| Crystal | Symmetry | Case | Theory | Remark | Result |
|---|---|---|---|---|---|
| HfZrO4 | Pc | Al replacing Zr complexed with Ta replacing Hf (AlZr–TaHf), polar orthorhombic phase, Hf and Zr in alternate (001) planes, charge -1, spin 1/2, about C1 symmetry | r2SCAN on HSE06 geometries | - | total net spin on aluminum atoms 0.00 electrons; total net spin on hafnium atoms 0.05 electrons; total net spin on oxygen atoms 0.23 electrons; total net spin on tantalum atoms 0.64 electrons; total net spin on zirconium atoms 0.07 electrons |
| step AlH(CH3)2Cl* + Cu* -> Al(CH3)2Cl* + CuH* over Al/Cu-terminated θ CuAl2(101) | - | - | harmonic transition-state theory on RPBE//rev-vdW-DF2 | a bond is so stretched that an adsorbate may be little more than its pieces; the saddle has no imaginary mode on a rigid slab | 200 °C forward rate constant per site at unit coverages, log10(k/s⁻¹) 8.6; 300 °C forward rate constant per site at unit coverages, log10(k/s⁻¹) 9.3; 400 °C forward rate constant per site at unit coverages, log10(k/s⁻¹) 9.8 |
| the gas-phase reaction CH3CH2NCH2 → CH2NCH2 + CH3 | - | - | rev-vdW-DF2//PBE0-D3(BJ) | not checked against measurements | reaction enthalpy at 298 K 312.6 kJ mol⁻¹ |
| adsorbate-free β-Si3N4(10-10) | - | surface N atom (bonded to 3 Si; 2.0 Å below the adsorbate-free surface's top heavy atom; N-Si 1.73 to 1.75 Å) beside intact adsorbed SiMe3(NMe2), coverage 0.76 per nm² | PBEsol ΔSCF on r2SCAN+rVV10 geometries | its lab check passed, but had no case like this; a bond of the surface opens | N 1s BE (vs. E_vac of the adsorbate-free surface, one-point calibration to experiment) 403.11 eV; N 1s BE shift from the substrate signal -0.55 eV |